compound; case; functional; remark; energy relative to the monoclinic film [meV per formula unit]
antipolar orthorhombic (Pbca) Hf0.5Zr0.5O2 with Al on 12.5% of the cation sites and compensating vacancies on 3.12% of the O sites; clamped to the polar phase's (001) plane at -2% biaxial strain, in its own lowest orientation, one quasi-random Hf14Zr14Al4O62 cell; GGA-PBEsol; not checked against measurements; 47.5